Computed values

| Crystal | System | Functional | Remark | F height above the topmost atoms of the clean surface [Å] | F–Cu NN distance [Å] | Distance from F to its nearest F neighbor in the adlayer [Å] | net Bader charge of F [e] |
|---|---|---|---|---|---|---|---|
| subsurface interstitial F under the Cu(111) surface | the most weakly bound atom of an adsorbed layer of 9.9 F atoms/nm² (5 per cell), with the others left on the surface, most stable site 2.15 to 4.3 Å deep | rev-vdW-DF2 | a host atom moved far off its site; metastable, as a structure with a displaced host atom lies lower | -2.39 | 2.00 | 4.23 | -0.74 |